{"formula": "Re6RuCN2", "sg": "P-6m2", "xc": "DFT (r2SCAN)", "formation energy [eV per atom]": -0.05}
{"formula": "KRh8Ga6Bi2", "sg": "P4/mmm", "xc": "DFT (r2SCAN)", "formation energy [eV per atom]": -0.62}
{"formula": "Ni2PtCu2Al5", "sg": "P4/mmm", "xc": "DFT (r2SCAN)", "formation energy [eV per atom]": -0.56}
{"formula": "Zr8B5AsN4", "sg": "P63/mmc, #194", "xc": "DFT (r2SCAN)", "formation energy [eV per atom]": -1.34}